Simulation summary

[DFT (r2SCAN)] Ca2Ni3P4 [P-4m2]: mass density = 4.59 g cm⁻³, energy relative to the most stable decomposition products = 21 meV/atom, energy of cohesion = 4.43 eV per atom, DOS at E_F = 0.45 per eV per atom